DFT results

Ru3V4Ta (Im-3m)
functional: r2SCAN+rVV10
atomic volume: 13.7 Å³ per atom

Hf2CaS4 (C2/m)
functional: DFT (r2SCAN)
atomic volume: 21.4 Å³ per atom

ScCl3 (R-3)
functional: hybrid DFT (HSE06)
calculated smallest direct gap: 5.40 eV

MgSbAsO6 (P312)
functional: DFT (r2SCAN)
conduction-band effective mass: 0.36 m_e